Calculated properties

[r2SCAN-D4/SMD//B3LYP-D4] SiH₂-Si bond cleavage on model Si(100) (edge of a Si10 cage, H caps, etchant: OH⁻, solvent: water), 3 additional explicit H₂O, etchant at 1 mol L⁻¹, associative reaction path (remark: this method missed its lab check): activation free energy at 25 °C (largest rise from the reactants or any earlier minimum) = 52.5 kJ/mol, common logarithm of the transition-state theory (TST) rate per bond per second in 1 molar etchant at 25 °C = 3.6
[DLPNO-CCSD(T)/CBS//B3LYP-D4 plus ωB97M-V/SMD solvation] aqueous cleavage of the Si-F bond of Si(OH)3-F by HO2⁻ (keeping its O-O bond), 3 additional explicit H₂O, etchant at 1 mol L⁻¹, associative reaction path (remark: this method missed its lab check): activation free energy at 25 °C (largest rise from the reactants or any earlier minimum) = 33.0 kJ/mol, common logarithm of the transition-state theory (TST) rate per bond per second in 1 molar etchant at 25 °C = 7.0
[r2SCAN-D4/SMD//B3LYP-D4] Ge(OH)₃-GeH₃ + HF reaction in water (Ge-Ge cleavage, Ge cluster model), with 3 extra explicit water molecules and 1 M etchant, via an associative route other than the lowest route identified (remark: this method missed its lab check; ωB97M-V's barriers for Ge and SiGe are far above those from measured etch rates): activation free energy at 25 °C (largest rise from the reactants or any earlier minimum) = 151.1 kJ/mol
[PBE0-D3(BJ)/SMD//B3LYP-D4] the aqueous cleavage of the Sn-O bond of Sn(CH3)(OH)2-OSn(OH)2CH3 (a cluster model of a tin-oxo resist) by HBr, 3 further explicit waters, etchant at 1 mol/L, its parts already together, a path on which the metal first binds the new group (remark: this method missed its lab check; rough, as its top isn't a saddle; the metal has fewer neighbors than in many solids, so may react far more easily than its film; the metal may hold too few waters; ωB97M-V's barriers on metals are below measured ones; forms with a further bridge, which can be much lower, were left out): activation free energy at 25 °C (largest rise from the reactants or any earlier minimum) = 41.6 kJ/mol, log10 of the Eyring rate constant per bond (s⁻¹) at 25 °C and 1 M preassociated etchant = 5.5
[PBE0-D3(BJ)/SMD//B3LYP-D4] the aqueous oxidation of the Si-H bond of Si(SiH3)2(OH)-H (a cluster model of silicon) by peracetic acid, 3 further explicit waters, etchant at 1 mol/L, an alternative to the lowest path found, one-step oxidation (remark: this method missed its lab check): activation free energy at 25 °C (largest rise from the reactants or any earlier minimum) = 99.1 kJ/mol
[ωB97M-V/C-PCM//B3LYP-D4] Si(SiH₃)₂(OH)-SiH₃ + OH⁻ + N(CH₃)₄⁺ (aqueous Si–Si cleavage, Si cluster model), associative mechanism, 3 additional explicit waters, preformed etchant complex at 1 mol/L (remark: this method missed its lab check): activation free energy at 25 °C (largest rise from the reactants or any earlier minimum) = 48.0 kJ/mol, log10 of the Eyring rate constant per bond (s⁻¹) at 25 °C and 1 M preassociated etchant = 4.4
[LC-ωPBE-D3(BJ)/SMD//B3LYP-D4] cleavage of the Si–N bond of the silicon nitride cluster model SiF₃-N(SiH₃)₂ by HCl in aqueous solution, associative mechanism, 3 additional explicit waters, preformed etchant complex at 1 mol/L (remark: this method missed its lab check; ωB97M-V's Si-N barriers are far below those from measured etch rates): activation free energy at 25 °C (largest rise from the reactants or any earlier minimum) = 48.9 kJ/mol, log10 of the Eyring rate constant per bond (s⁻¹) at 25 °C and 1 M preassociated etchant = 4.2
[ωB97M-V/SMD//B3LYP-D4] wet-etch step in which aqueous HF₂⁻ and NH₄⁺ together break the Si-O bond of the SiO₂ model Si(OH)F₂-OSiH₃, extra explicit H2O: 3, etchant: 1 mol/L, preassociated, mechanism: associative, path: alternative to lowest found (remark: this method missed its lab check): activation free energy at 25 °C (largest rise from the reactants or any earlier minimum) = 40.0 kJ/mol
[LC-ωPBE-D3(BJ)/SMD//B3LYP-D4] Si–Si bond cleavage by water in the Si cluster model Si(OH)₃-SiH₃ in the aqueous phase, extra explicit H2O: 4, medium: pure water, path: associative, not the lowest found (remark: this method missed its lab check): activation free energy at 25 °C (largest rise from the reactants or any earlier minimum) = 110.2 kJ/mol
[DLPNO-CCSD(T)/CBS//B3LYP-D4 plus ωB97M-V/SMD solvation] aqueous cleavage of the Si-C bond of Si(OH)3-CH2NH2 (a cluster model of a low-k film, as made or after a plasma) by acid hydrolysis with H3O⁺, with 3 extra explicit water molecules and 1 M etchant, via an associative route other than the lowest route identified (remark: this method missed its lab check): activation free energy at 25 °C (largest rise from the reactants or any earlier minimum) = 169.2 kJ/mol
[DLPNO-CCSD(T)/CBS//B3LYP-D4 plus ωB97M-V/SMD solvation] OH⁻ attack on SiCl(OH)₂-Cl in water leading to Si–Cl cleavage, microsolvated by 3 additional H2O, c(etchant) = 1 mol/L, direct path without an adduct (remark: this method missed its lab check): activation free energy at 25 °C (largest rise from the reactants or any earlier minimum) = 51.4 kJ/mol, common logarithm of the transition-state theory (TST) rate per bond per second in 1 molar etchant at 25 °C = 3.8
[ωB97M-V/SMD//B3LYP-D4] aqueous reaction of [B(OH)₃-F]⁻ with H2O, aided by HF, that breaks the B–F bond, 3 further explicit waters, etchant at 1 mol/L, a second alternative to the lowest path found, dissociative path (remark: this method missed its lab check): activation free energy at 25 °C (largest rise from the reactants or any earlier minimum) = 37.4 kJ/mol
[LC-ωPBE-D3(BJ)/SMD//B3LYP-D4] H₂SO₄-facilitated splitting of the B(OH)₂-OSi(OH)₃ cluster (borosilicate glass model) at its B-O linkage by a water molecule in aqueous medium, associative mechanism, 3 additional explicit waters, preformed etchant complex at 1 mol/L (remark: this method missed its lab check): activation free energy at 25 °C (largest rise from the reactants or any earlier minimum) = 54.1 kJ/mol, log10 of the Eyring rate constant per bond (s⁻¹) at 25 °C and 1 M preassociated etchant = 3.3
[DLPNO-CCSD(T)/CBS//B3LYP-D4 plus ωB97M-V/SMD solvation] Si-Si bond cleavage in Si(OH)F₂-SiH₃ (a cluster model of silicon) by OH⁻ in aqueous solution, 3 additional explicit H₂O, etchant at 1 mol L⁻¹, associative reaction path (remark: this method missed its lab check): activation free energy at 25 °C (largest rise from the reactants or any earlier minimum) = 60.1 kJ/mol, common logarithm of the transition-state theory (TST) rate per bond per second in 1 molar etchant at 25 °C = 2.3
[ωB97M-V/SMD//B3LYP-D4] the aqueous cleavage of the Si-O bond of SiF3-OSiH3 (a cluster model of SiO2) by HO2⁻ (keeping its O-O bond), 3 further explicit waters, etchant at 1 mol/L, an alternative to the lowest path found, associative path (remark: this method missed its lab check; rough, as a constrained structure stands in for a saddle): activation free energy at 25 °C (largest rise from the reactants or any earlier minimum) = 64.1 kJ/mol
[ωB97M-V/SMD//B3LYP-D4] Si-Sn oxidation reaction of SiH₂(OH)-SnH₃ (a molecular model of SiGeSn) with aqueous peroxyacetic acid, 1 M etchant, +3 explicit H2O, multi-step oxidation (remark: this method missed its lab check): activation free energy at 25 °C (largest rise from the reactants or any earlier minimum) = 72.7 kJ/mol, common logarithm of the transition-state theory (TST) rate per bond per second in 1 molar etchant at 25 °C = 0.1, log10 k_Eyring (second order, per bond, k in L mol⁻¹ s⁻¹, dilute limit, 25 °C) = 0.1
[LC-ωPBE-D3(BJ)/SMD//B3LYP-D4] the aqueous cleavage of the Si-N bond of Si(NHSiH3)2F-NHSiH3 (a cluster model of silicon nitride) by water (helped by H2SO4), 3 further explicit waters, etchant at 1 mol/L, its parts already together, an alternative to the lowest path found, associative path (remark: this method missed its lab check; rough, as a constrained structure stands in for a saddle; ωB97M-V's Si-N barriers are far below those from measured etch rates): activation free energy at 25 °C (largest rise from the reactants or any earlier minimum) = 74.3 kJ/mol
[ωB97M-V/C-PCM//B3LYP-D4] aqueous reaction Si(OH)₃-NH₂ + F⁻ (Si–N cleavage, SiN_x cluster model), with 3 extra explicit water molecules and 1 M etchant, via an associative route other than the lowest route identified (remark: this method missed its lab check; ωB97M-V's Si-N barriers are far below those from measured etch rates): activation free energy at 25 °C (largest rise from the reactants or any earlier minimum) = 67.7 kJ/mol
[PBE0-D3(BJ)/SMD//B3LYP-D4] aqueous cleavage of the Si-O bond of SiF2-O in the ring SiF2O(SiH2O)3 (a cluster model of SiO2) by HF2⁻, 3 additional explicit H₂O, etchant at 1 mol L⁻¹, associative reaction path (remark: this method missed its lab check): activation free energy at 25 °C (largest rise from the reactants or any earlier minimum) = 33.5 kJ/mol, common logarithm of the transition-state theory (TST) rate per bond per second in 1 molar etchant at 25 °C = 6.9
[ωB97M-V/SMD//B3LYP-D4] cleavage of the Si–H bond in SiH(SiH₃)₂-H (Si cluster model) by aqueous OH⁻, with 2 extra explicit water molecules and 1 M etchant, via an associative route other than the lowest route identified (remark: this method missed its lab check): activation free energy at 25 °C (largest rise from the reactants or any earlier minimum) = 67.0 kJ/mol
[ωB97M-V/SMD//B3LYP-D4] Hf-O bond breaking by H₂O₂(aq), without O-O scission, in HfO₂ modeled as a Hf(OH)₂F-OHf(OH)₃ cluster, 3 additional explicit H₂O, etchant at 1 mol L⁻¹, path starting with binding of the new group at the metal center (remark: this method missed its lab check; the metal has fewer neighbors than in many solids, so may react far more easily than its film; the metal may hold too few waters; ωB97M-V's barriers on metals are below measured ones; forms with a further bridge, which can be much lower, were left out): activation free energy at 25 °C (largest rise from the reactants or any earlier minimum) = 57.6 kJ/mol, common logarithm of the transition-state theory (TST) rate per bond per second in 1 molar etchant at 25 °C = 2.7
[LC-ωPBE-D3(BJ)/SMD//B3LYP-D4] aqueous-phase scission by HCl of the Ga–O linkage in the [Ga(OH)₃–OSi(OH)₃]⁻ cluster representing a silicate of gallium, pathway with the new ligand coordinating to the metal first, 3 additional explicit waters, preformed etchant complex at 1 mol/L (remark: this method missed its lab check; the metal has fewer neighbors than in many solids, so may react far more easily than its film; the metal may hold too few waters; ωB97M-V's barriers on metals are below measured ones; forms with a further bridge, which can be much lower, were left out): activation free energy at 25 °C (largest rise from the reactants or any earlier minimum) = 45.4 kJ/mol, log10 of the Eyring rate constant per bond (s⁻¹) at 25 °C and 1 M preassociated etchant = 4.8
[r2SCAN-D4/SMD//B3LYP-D4] aqueous Si-O scission with F⁻ as the etching species (Si(OSiH₃)₂(OCH₃)-OSiH₃ cluster for SiO₂), 3 additional explicit H₂O, etchant at 1 mol L⁻¹, associative reaction path (remark: this method missed its lab check): activation free energy at 25 °C (largest rise from the reactants or any earlier minimum) = 74.1 kJ/mol, common logarithm of the transition-state theory (TST) rate per bond per second in 1 molar etchant at 25 °C = -0.2
[ωB97M-V/SMD//B3LYP-D4] breaking of the silicon–germanium bond of Si(OSiH₃)₃-GeH₃, a cluster mimicking SiGe covered by its native oxide, by the HF₂⁻ ion in water, 3 additional explicit H₂O, etchant at 1 mol L⁻¹, associative reaction path (remark: this method missed its lab check; B3LYP-D4 and ωB97M-V disagree, so the saddle may be misplaced; ωB97M-V's barriers for Ge and SiGe are far above those from measured etch rates): activation free energy at 25 °C (largest rise from the reactants or any earlier minimum) = 59.4 kJ/mol, common logarithm of the transition-state theory (TST) rate per bond per second in 1 molar etchant at 25 °C = 2.4, log10 k_Eyring (second order, per bond, k in L mol⁻¹ s⁻¹, dilute limit, 25 °C) = 2.4